Q: What does vdW-DF give for V_Nb^{0} (site 4 of 6) in monoclinic TaNb6C3N4 [Cm, monoclinic] (42-atom supercell, elemental reference states) (remark: doubtful: it includes the strain energy of another functional's geometry)?
A: The energy of formation is 3.67 eV.

Task: estimate the r2SCAN result for V_As^{0} in tetragonal ordered ZrCuSiAs0.5P0.5 [P4mm, tetragonal] (32-atom supercell, elemental reference states).
Answer: energy of formation 2.45 eV

Task: estimate the TM result for V_Ir^{0} in tetragonal ZrTaIr2 [P4/mmm, tetragonal] (32-atom supercell, elemental reference states) (remark: doubtful: it includes the strain energy of another functional's geometry).
Answer: energy of formation 3.01 eV

Q: What does r2SCAN give for V_Au^{0} in trigonal Ni2AuInSb [P3m1, trigonal] (45-atom supercell, elemental reference states)?
A: The energy of formation is 0.70 eV.

Q: What does HSE06 give for V_S^{0} (site 3 of 4) in trigonal ordered WSSe0.5Te0.5 [P3m1, trigonal] (36-atom supercell, elemental reference states) (remark: doubtful: it includes the strain energy of another functional's geometry)?
A: The energy of formation is 3.71 eV.

Q: What does LDA give for a neutral Al-on-In antisite in InAl3As4 [P3m1] (32-atom cell, from the pure elements) (remark: doubtful: it includes the strain energy of another functional's geometry)?
A: The energy of formation is -0.56 eV.

Task: estimate the PET-MAD-S 1.6 (machine-learned potential) result for V_Ca^{0} (4-fold site) in orthorhombic Ca5NbN4F2 [Amm2, orthorhombic] (36-atom supercell, elemental reference states).
Answer: energy of formation 0.35 eV

Task: estimate the rVV10 result for a neutral Br vacancy in Al2S2ClBr [Cm] (36-atom cell, from the pure elements).
Answer: energy of formation 3.20 eV

Q: What does r2SCAN give for a neutral Al vacancy (site 2 of 6) in Ru3NiAl6 [Amm2] (30-atom cell, from the pure elements)?
A: The energy of formation is 2.30 eV.

Q: What does HSE06 give for V_Y^{0} in tetragonal Y2GaSi2 [P4/mbm, tetragonal] (30-atom supercell, elemental reference states) (remark: doubtful: it includes the strain energy of another functional's geometry)?
A: The energy of formation is 3.66 eV.

Task: estimate the HSE06 result for Ag_i^{0} in tetragonal Sr2AgZn [P4/mmm, tetragonal] (32-atom supercell, elemental reference states) (remark: doubtful: it includes the strain energy of another functional's geometry).
Answer: energy of formation 0.94 eV

Q: What does MACE-MPA-0 (machine-learned potential) give for S_Cu^{0} in rhombohedral Cu2Cr3SbS8 [R-3m, rhombohedral] (28-atom supercell, elemental reference states)?
A: The energy of formation is 2.20 eV.

Q: What does PBEsol give for Sr_i^{0} in monoclinic SrSe2 [C2/c, monoclinic] (selenium-rich, 24 atoms/cell)?
A: The energy of formation is 2.95 eV.

Q: What does PBEsol give for a neutral Mg vacancy in Mg3ZrIr4 [Im-3m] (32-atom cell, from the pure elements) (remark: doubtful)?
A: The energy of formation is 3.76 eV.

Q: What does PBEsol give for a neutral C vacancy (next to 2 Nb, 2 Ta and 2 Ti) in TiNb2TaC4 [P4/mmm] (32-atom cell, from the pure elements) (remark: doubtful)?
A: The energy of formation is 0.38 eV.

Q: What does r2SCAN give for V_O^{0} in tetragonal CaMoO4 [I4_1/amd, tetragonal] (48-atom supercell, elemental reference states)?
A: The energy of formation is 5.26 eV.

Task: estimate the PBEsol result for V_Ti^{0} in tetragonal Ti2FeCoSb2 [I-42d, tetragonal] (24-atom supercell, elemental reference states) (remark: doubtful).
Answer: energy of formation 3.06 eV

Q: What does LDA give for Ga_In^{0} (site 4 of 4) in rhombohedral In4GaAl2As7 [R3m, rhombohedral] (42-atom supercell, elemental reference states) (remark: doubtful: it includes the strain energy of another functional's geometry)?
A: The energy of formation is -0.16 eV.

Task: estimate the HSE06 result for V_Ni^{0} in tetragonal ScNi2P2 [I4/mmm, tetragonal] (25-atom supercell, elemental reference states) (remark: doubtful: it includes the strain energy of another functional's geometry).
Answer: energy of formation 0.92 eV

Q: What does HSE06+D3(BJ) give for Se_i^{0} in trigonal BiSb5Se3Te6 [P3m1, trigonal] (45-atom supercell, elemental reference states) (remark: doubtful: it includes the strain energy of another functional's geometry)?
A: The energy of formation is 0.62 eV.

Q: What does LDA give for Se_Hg^{0} (next to 4 Te) in trigonal Hg2ZnSeTe2 [P3m1, trigonal] (24-atom supercell, elemental reference states)?
A: The energy of formation is 1.88 eV.

Q: What does optPBE-vdW give for a neutral Si-on-C antisite (site 2 of 4) in Ti3Ta4SiC4 [P3m1] (48-atom cell, from the pure elements) (remark: doubtful: it includes the strain energy of another functional's geometry)?
A: The energy of formation is 4.26 eV.

Q: What does r²SCAN+D3(BJ) give for a neutral Ca-on-Sr antisite in SrCaCuGe2Si [Fmmm] (24-atom cell, from the pure elements)?
A: The energy of formation is 0.09 eV.

Task: estimate the SCAN+rVV10 result for a neutral Zn-on-Cd antisite in CdZn3Te4 [P1] (32-atom cell, from the pure elements) (remark: doubtful: it includes the strain energy of another functional's geometry).
Answer: energy of formation 0.02 eV

Q: What does AM05 give for B_i^{0} in monoclinic Ti3VC2N2 [Cm, monoclinic] (32-atom supercell, elemental reference states) (remark: doubtful: it includes the strain energy of another functional's geometry)?
A: The energy of formation is 1.49 eV.

Task: estimate the LDA result for V_S^{0} (site 3 of 7) in monoclinic TiMo3S7Se [Pm, monoclinic] (24-atom supercell, elemental reference states) (remark: doubtful: it includes the strain energy of another functional's geometry).
Answer: energy of formation 2.68 eV

Task: estimate the PBEsol+D3(BJ) result for V_Se^{0} (site 2 of 2) in monoclinic Se2S [P2_1, monoclinic] (sulfur-rich, 48 atoms/cell) (remark: doubtful: it includes the strain energy of another functional's geometry).
Answer: energy of formation 1.56 eV

Q: What does PET-OMat-S (machine-learned potential) give for a neutral Pd vacancy (next to 6 Ag and 6 Pd) in Pd5Ag4 [I4/mmm] (27-atom cell, Ag-rich)?
A: The energy of formation is 0.99 eV.

Task: estimate the SCAN+rVV10 result for V_As^{0} (site 8 of 8) in monoclinic ordered Ga0.875Al0.125As [Cm, monoclinic] (48-atom supercell, elemental reference states) (remark: doubtful: it includes the strain energy of another functional's geometry).
Answer: energy of formation 3.56 eV

Task: estimate the r2SCAN result for V_Pd^{0} (next to 4 Cu, 4 Pd and 4 Sn) in tetragonal Pd2CuSn [P4/mmm, tetragonal] (32-atom supercell, elemental reference states).
Answer: energy of formation 1.32 eV

Q: What does vdW-DF3-opt2 give for V_La^{0} in tetragonal La2Rh4AgSb3 [P-4m2, tetragonal] (30-atom supercell, elemental reference states) (remark: doubtful: it includes the strain energy of another functional's geometry)?
A: The energy of formation is 4.45 eV.

Q: What does PBEsol give for P_Sb^{0} (site 4 of 7) in monoclinic ordered In0.5Ga0.5P0.125Sb0.875 [Pm, monoclinic] (32-atom supercell, elemental reference states)?
A: The energy of formation is -0.15 eV.